Calculated properties

amorphous InGaZnO4, Pd on In's site, mean over sites, Fermi level at the valence band's top, against fcc Pd and tetragonal In
functional: r2SCAN
remark: the same calculation in HSE06 failed its lab check; a learned potential made the glass
formation energy (charge +1): 3.49 eV
formation energy (charge 0): 3.84 eV
formation energy (charge -1): 4.95 eV
formation energy (charge -2): 7.56 eV
formation energy (charge -3): 10.64 eV

a-BC (atomic ratio B:C = 34:66, 2.006 g/cc)
functional: r2SCAN+rVV10
remark: a learned potential made the glass
harmonic heat capacity (100 K): 0.176 J/(g K)
harmonic heat capacity (150 K): 0.360 J/(g K)
harmonic heat capacity (200 K): 0.558 J/(g K)
harmonic heat capacity (250 K): 0.751 J/(g K)
harmonic heat capacity (300 K): 0.929 J/(g K)
harmonic heat capacity (400 K): 1.23 J/(g K)

amorphous Y35Si30B27Al8 oxide
functional: r2SCAN+rVV10
remark: a learned potential made the glass
mean Born charge (Al): 2.87 e
mean Born charge (B): 2.27 e
mean Born charge (O): -1.89 e
mean Born charge (Si): 3.23 e
mean Born charge (Y): 3.71 e

amorphous Sb31Ge7Se62
functional: r2SCAN+rVV10
remark: a learned potential made the glass; this method failed its lab check; its conductivities tend to be low
Allen-Feldman thermal conductivity (100 K): 0.147 W/(m K)
Allen-Feldman thermal conductivity (150 K): 0.156 W/(m K)
Allen-Feldman thermal conductivity (200 K): 0.160 W/(m K)
Allen-Feldman thermal conductivity (250 K): 0.162 W/(m K)
Allen-Feldman thermal conductivity (400 K): 0.164 W/(m K)
Allen-Feldman thermal conductivity (500 K): 0.165 W/(m K)

a-Sn–Zn–O (28.3 at.% Sn, 7.5 at.% Zn and 64.2 at.% O)
functional: r2SCAN+rVV10
remark: a learned potential made the glass
harmonic heat capacity (500 K): 0.457 J/(g K)
harmonic heat capacity (600 K): 0.472 J/(g K)

a-GeSiTe (atomic ratio Ge:Si:Te = 22:25:53)
functional: r2SCAN+rVV10
remark: a learned potential made the glass
mean Born charge (Ge): 1.54 e
mean Born charge (Si): 1.28 e
mean Born charge (Te): -1.24 e

a-Al–Si–B–P–O (15.2 at.% Al, 9.8 at.% Si, 6.5 at.% B, 4.7 at.% P and 63.8 at.% O)
functional: r2SCAN
remark: a learned potential made the glass
static dielectric constant: 4.949

a-Al–Si–Sr–O–N (18.8 at.% Al, 16 at.% Si, 5.2 at.% Sr, 49.2 at.% O and 10.8 at.% N)
functional: a learned potential
density: 2.996 g/cm³
number density: 76.754 atoms/nm³
mean coordination of the cations: 4.536

amorphous Si4O5N2, H on O's site, mean over sites
functional: HSE06
remark: this method failed its lab check in oxides; a learned potential made the glass; HSE06 spreads holes too much in silica
transition level above valence band (+1/0): 2.69 eV
transition level below conduction band (+1/0): 2.76 eV
transition level above valence band (0/-1): 3.06 eV
transition level below conduction band (0/-1): 2.39 eV
transition level above valence band (+1/-1): 2.88 eV
transition level below conduction band (+1/-1): 2.58 eV

amorphous P15Si5Te50S30
functional: r2SCAN+rVV10
remark: a learned potential made the glass; the alloy has partly unmixed; this method failed its lab check; its conductivities tend to be low
Allen-Feldman thermal conductivity (600 K): 0.143 W/(m K)

amorphous Sn51Zn35In14 oxide
functional: r2SCAN+rVV10
remark: a learned potential made the glass
harmonic heat capacity (500 K): 0.465 J/(g K)
harmonic heat capacity (600 K): 0.479 J/(g K)

a-AsSeS (atomic ratio As:Se:S = 39:55:6)
functional: r2SCAN with HSE06's shift
remark: a learned potential made the glass; this method failed a lab check: Tauc gap, between like materials
calculated Tauc gap: 1.665 eV

amorphous Nb73La20Si7 oxide
functional: r2SCAN+rVV10
remark: a learned potential made the glass; this method failed its lab check; its conductivities tend to be low
Allen-Feldman thermal conductivity (600 K): 0.856 W/(m K)

a-In–Sn–O (25.1 at.% In, 12.4 at.% Sn and 62.5 at.% O)
functional: r2SCAN+rVV10
remark: a learned potential made the glass
density: 6.778 g/cm³
Young's modulus: 116.322 GPa
mean coordination of the cations: 5.763
mean bond length: 2.130 Å
formation energy: -1.781 eV/atom

a-Ta2O5, C_i defect, mean over sites
functional: HSE06
remark: this method failed its lab check; a learned potential made the glass
transition level above valence band (-2/-4): 3.96 eV
transition level below conduction band (-2/-4): 0.93 eV
transition level above valence band (+2/-1): 3.85 eV
transition level below conduction band (+2/-1): 1.03 eV
transition level above valence band (+1/-2): 3.76 eV
transition level below conduction band (+1/-2): 1.12 eV

a-Si–Zn–O (29.3 at.% Si, 6 at.% Zn and 64.7 at.% O)
functional: r2SCAN with HSE06's shift
remark: a learned potential made the glass
calculated Tauc gap: 5.384 eV
refractive index at 633 nm: 1.502